Computed values

amorphous oxide with a metal composition of In:Ga:Zn = 2:1:1, Zn atom (bonded to 4 O at 1.92 to 2.10 Å), quenched structure 1, no defects by r2SCAN with semicore states (remark: such values missed their lab check; a learned potential made the glass) -> C_Q (e²qQ/h) of ⁶⁷Zn -24.0 MHz